1. amorphous InGaZnO4 of low density (5.24 g/cm³), Ga atom (bonded to 4 O; 3.24 Å from the defect) at an O vacancy holding two H (charge +2; as one H on metal and a hydroxyl; the missing O was bonded to 2 In and 1 Ga; nearest metals Ga at 1.8 Å, In at 2.3 Å, In at 2.4 Å, Ga at 3.2 Å and In at 3.4 Å): r²SCAN (remark: not checked against measurements; a learned potential made the glass; without the cell's charged background, about 0.2 eV higher per unit of positive charge; with the core hole its sign may differ) initial-state Ga 1s binding-energy shift (relative to its element's mean in the defect-free film) 0.36 eV, initial-state Ga 1s binding-energy shift (relative to the same atom without the defect) 0.45 eV